Computed values

In<sub>6</sub>O<sub>3</sub>N<sub>2</sub> (space group C2/m) was studied in HSE06, where its DOS within ~0.4 eV of E<sub>F</sub> equals 0.176 states/eV per atom. Within v2-sregTM, Sn<sub>3</sub>CuO<sub>4</sub> (space group P4mm) ((001) biaxial strain, ε = +2%) is found to have a DOS within ~0.4 eV of E<sub>F</sub> of 0.246 states/eV per atom. Pb<sub>3</sub>SnIn<sub>2</sub>Fe<sub>6</sub> (space group Imm2) (pressurized to 3 GPa) was studied in r²SCAN+rVV10 (remark: not the ground state), where its DOS within ~0.4 eV of E<sub>F</sub> equals 0.523 states/eV per atom, its spin polarization near E<sub>F</sub> equals -26.54 % and its largest single-site spin moment (m<sub>max</sub>) equals 2.595 μ_B. Within PBEsol, Ta<sub>5</sub>Zr<sub>3</sub>Si<sub>8</sub> (space group Pm) is found to have a DOS within ~0.4 eV of E<sub>F</sub> of 0.475 states/eV per atom. Within r²SCAN, ordered Ga<sub>2</sub>Si<sub>0.75</sub>Ge<sub>0.25</sub>O (space group C2) is found to have a DOS within ~0.4 eV of E<sub>F</sub> of 0.089 states/eV per atom. Within r²SCAN, Pd<sub>12</sub>WMg<sub>3</sub> (space group P4/mmm) (pressurized to 3 GPa) is found to have a DOS within ~0.4 eV of E<sub>F</sub> of 0.671 states/eV per atom. Within r²SCAN, Nb<sub>2</sub>V<sub>9</sub> (space group C2/m) (pressurized to 6 GPa) is found to have a DOS within ~0.4 eV of E<sub>F</sub> of 1.485 states/eV per atom. Within MGGAC, Au<sub>2</sub>SiTe<sub>3</sub> (space group Cm) is found to have a DOS within ~0.4 eV of E<sub>F</sub> of 0.340 states/eV per atom. Measurements on FeRh (Pm-3m) find an ordered moment of 3.17 μB (CsCl type, for Fe, ferromagnetic state above 320 K, near-equiatomic). Within PBEsol, B2 FeRh (space group Pm-3m) is found to have a DOS within ~0.4 eV of E<sub>F</sub> of 1.076 states/eV per atom, a spin polarization near E<sub>F</sub> of -64.43 % and a largest single-site spin moment (m<sub>max</sub>) of 3.198 μ_B. Pt<sub>13</sub>Pd<sub>2</sub> (space group P-1) was studied in r²SCAN, where its DOS within ~0.4 eV of E<sub>F</sub> equals 1.492 states/eV per atom. Ni3Sn2Bi (space group Cmcm) was studied in r²SCAN, where its DOS within ~0.4 eV of E<sub>F</sub> equals 0.487 states/eV per atom. Ti5In11 (space group P4mm) was studied in r²SCAN, where its DOS within ~0.4 eV of E<sub>F</sub> equals 0.503 states/eV per atom. Within PBEsol, CuCo<sub>6</sub>Ti<sub>5</sub> (space group Immm) (+1.5% [001] uniaxial strain) is found to have a DOS within ~0.4 eV of E<sub>F</sub> of 0.940 states/eV per atom, an energy difference ΔE with respect to the unstrained lattice of 0.991 meV atom⁻¹ and a longitudinal stress in uniaxial tension (+) or compression (−) of 1.617 GPa. Within BEEF-vdW, V2SnPt2Te10 (space group Cm) is found to have a DOS within ~0.4 eV of E<sub>F</sub> of 0.556 states/eV per atom, a spin polarization near E<sub>F</sub> of 30.63 % and a largest single-site spin moment (m<sub>max</sub>) of 1.824 μ_B. Within r²SCAN, Pt2Zn4GaSi (space group P-62m) is found to have a DOS within ~0.4 eV of E<sub>F</sub> of 0.141 states/eV per atom and a ΔE vs. P-6m2 order of -17.25 meV atom⁻¹. Within r²SCAN, W4Ta3ReSn4 (space group Amm2) (on the lattice of W4ReMo3Sn4) is found to have a DOS within ~0.4 eV of E<sub>F</sub> of 0.503 states/eV per atom.